First-principles data

| Compound | Space group | Method | Result | measured |
|---|---|---|---|---|
| SrRh3P2 (strontium rhodium phosphide) | C2/m, No. 12 | PBEsol | D_calc 8.05 g/cm^3; formation energy with respect to competing phases 49 meV/atom; density of states at the Fermi energy 0.40 per eV per atom | - |
| orthorhombic PdSe2 | Pbca | r²SCAN+rVV10 | D_calc 6.69 g/cm^3; formation energy with respect to competing phases 9 meV/atom; cohesive energy 3.60 eV/atom; density of states at the Fermi energy 0.04 per eV per atom | density = 6.77 g/cm³ (distorted pyrite-type orthorhombic) |
| monoclinic arsenic(III) selenide | P21/c, No. 14 | r²SCAN+D4 | D_calc 4.83 g/cm^3; formation energy with respect to competing phases -32 meV/atom | density = 4.85 g/cm³ (monoclinic, single crystal, 293 K) |
| Dy-Cu-Ga compound DyCu2Ga2 | P4/nmm, No. 129 | r²SCAN | D_calc 8.54 g/cm^3; formation energy with respect to competing phases 4 meV/atom; density of states at the Fermi energy 0.45 per eV per atom | - |
| MgPd7As2 (magnesium palladium arsenide) | I4/mmm, No. 139 | r²SCAN | D_calc 9.49 g/cm^3; formation energy with respect to competing phases 13 meV/atom; cohesive energy 4.08 eV/atom; density of states at the Fermi energy 0.30 per eV per atom | - |
| Zr-Pd-Zn compound Zr3Pd12Zn | P4/mmm, No. 123 | r²SCAN | D_calc 10.71 g/cm^3; formation energy with respect to competing phases -4 meV/atom; cohesive energy 4.98 eV/atom; density of states at the Fermi energy 0.30 per eV per atom | - |
| Ra2Ti3Nb4O18 (radium titanium niobium oxide) | P21/c, No. 14 | r²SCAN | D_calc 5.93 g/cm^3; formation energy with respect to competing phases -10 meV/atom; cohesive energy 6.65 eV/atom | - |
| Pd2Te3 (palladium telluride) | R-3m, No. 166 | r²SCAN+rVV10 | D_calc 8.39 g/cm^3; formation energy with respect to competing phases 21 meV/atom; cohesive energy 3.62 eV/atom; density of states at the Fermi energy 0.35 per eV per atom | - |
| In3PTe3 | Pmn21, No. 31 | r²SCAN+rVV10 | D_calc 5.51 g/cm^3; formation energy with respect to competing phases 16 meV/atom; cohesive energy 3.10 eV/atom | - |
| thallium(I) molybdate | C2, No. 5 | r²SCAN+rVV10 | D_calc 7.25 g/cm^3; formation energy with respect to competing phases -75 meV/atom; cohesive energy 4.84 eV/atom | - |
| TbRu4P12 (terbium ruthenium phosphide) | Im-3, No. 204 | r²SCAN | D_calc 5.95 g/cm^3; formation energy with respect to competing phases 42 meV/atom; density of states at the Fermi energy 0.24 per eV per atom | - |
| Y5Ru2O12 (yttrium ruthenium oxide) | C2/m, No. 12 | r²SCAN | D_calc 5.60 g/cm^3; formation energy with respect to competing phases -27 meV/atom; cohesive energy 6.55 eV/atom | - |
| Mo24Si7P | Im-3, No. 204 | PBEsol | D_calc 9.17 g/cm^3; formation energy with respect to competing phases 19 meV/atom; density of states at the Fermi energy 0.46 per eV per atom | - |
| Bi24ZrSb7Se48 | P1, No. 1 | r²SCAN+rVV10 | D_calc 7.00 g/cm^3; formation energy with respect to competing phases 42 meV/atom; cohesive energy 3.11 eV/atom; density of states at the Fermi energy 0.11 per eV per atom | - |
| Cu3VSe3S | R3m, No. 160 | r²SCAN | D_calc 5.02 g/cm^3; formation energy with respect to competing phases -1 meV/atom; cohesive energy 3.97 eV/atom | - |
| Fe3Pd | Fm-3m | r²SCAN | D_calc 8.82 g/cm^3; formation energy with respect to competing phases 84 meV/atom; cohesive energy 4.51 eV/atom; density of states at the Fermi energy 0.61 per eV per atom | - |